Calculated properties

We ran DFT-HSE06 on orthorhombic V$_2$Pd$_3$Au$_3$ (Fmmm, orthorhombic) (remark: doubtful: it includes the strain energy of another functional's geometry) and found that its enthalpy of mixing ΔH$_{mix}$ from the Pm$\bar{3}$m end members VPd$_3$ and VAu$_3$ is -90.78 meV per atom.